Simulation summary

We ran r2SCAN on Cu-doped Σ3 (111)[1-10] symmetric tilt grain boundary in bcc Ta (substitutional at the most compressed Ta site, one solute per 0.76 nm²) (remark: this method missed its lab check) and found that its segregation energy from a substitutional site in bulk Ta (negative if bound) is -1.36 eV.